First-principles data

amorphous SiO2 with 4.1 OH per nm², 3-hexyne adsorbed, 1.45 nm² cell
functional: transition-state theory on optB88-vdW//r2SCAN+rVV10
remark: not checked against measurements; one patch of a glass that a learned potential made; the slab has a lower form
Arrhenius activation energy of molecular desorption (250 °C): 0.89 eV
log10 of the rate constant of molecular desorption in s⁻¹ (150 °C): 5.7
log10 of the rate constant of molecular desorption in s⁻¹ (250 °C): 7.8
log10 of the rate constant of molecular desorption in s⁻¹ (350 °C): 9.2
log10 of the rate constant of molecular desorption in s⁻¹ (450 °C): 10.1